Simulation summary

Compound	Symmetry	System	Method	Remark	Surface energy per unit area [J/m2]
Sr4GeN4	P21/c	(11-2) surface	DFT-r2SCAN	-	0.77
Ba4InBi4	P42/nmc	(110) surface	DFT-r2SCAN	-	0.29
Mn3Pd7(40-1) surface	C2/m	-	DFT-r2SCAN	-	1.77
beta′-lithium nickel phosphate(100) surface	-	-	r2SCAN+U	perhaps lowered by a distortion	1.01
O5RbTl3(100) surface	Pnma	-	DFT-r2SCAN	-	0.65
In5Pd2Sc4(10-2) surface	P2/m	-	DFT-r2SCAN	-	1.14
Mg4ZrPd15	P4/mmm	(001) surface	DFT-r2SCAN	-	1.51
Cu8Mn(100) surface	I4/mmm	-	DFT-r2SCAN	-	1.76
ordered Hf1.5Zr0.5N(11-1) surface	Pm	-	DFT-r2SCAN	-	2.16
AuSi(110) surface	Cmcm	-	DFT-r2SCAN	-	0.65
BMoNb(111) surface	Cmcm	-	DFT-r2SCAN	-	3.03
Na2NiS2(130) surface	Cmc2_1	spin-unpolarized	r2SCAN+rVV10	-	0.73